Q: What does r2SCAN+rVV10 give for a silver interstitial in PbZn6Ga8Se20 in I-4, #82?
A: The volume that one added Ag atom takes up is 31.3 Å³ and the change of the cell's net moment with one Ag atom added is 1 μB.

Q: What does r2SCAN+rVV10 give for a silver interstitial in CdIn10GeTe13Se5 in P1, #1?
A: The volume that one added Ag atom takes up is 25.7 Å³ and the change of the cell's net moment with one Ag atom added is 0.00 μB.

Q: What does r2SCAN+rVV10 give for a silver interstitial in HgSc2SnS6 in I41/amd, #141?
A: The volume that one added Ag atom takes up is 9.4 Å³ and the change of the cell's net moment with one Ag atom added is 0.00 μB.

Q: What does r2SCAN+rVV10 give for a silver interstitial in Mg29Ga2Te32 in P-42m, #111?
A: The volume that one added Ag atom takes up is 25.3 Å³.

Q: What does r2SCAN give for a silver interstitial in GdTa3O9 in P21/m, #11?
A: The volume that one added Ag atom takes up is 13.2 Å³ and the change of the cell's net moment with one Ag atom added is 0.20 μB.

Q: What does r2SCAN+rVV10 give for a silver interstitial in Na3VSe4 in I-42d, #122?
A: The volume that one added Ag atom takes up is 22.3 Å³ and the change of the cell's net moment with one Ag atom added is 1 μB.

Q: What does r2SCAN give for a silver interstitial in Lu3ScCr6O24 in C2, #5?
A: The volume that one added Ag atom takes up is 4.9 Å³ and the change of the cell's net moment with one Ag atom added is 0.81 μB.

Q: What does r2SCAN+rVV10 give for a silver interstitial in HgIn2TiS6 in I41/amd, #141?
A: The volume that one added Ag atom takes up is 0.8 Å³ and the change of the cell's net moment with one Ag atom added is 0.00 μB.